## Ag3AsO3 in No. 161
r2SCAN meta-GGA results
harmonic average of the effective mass of holes over crystal directions: 1.085 m0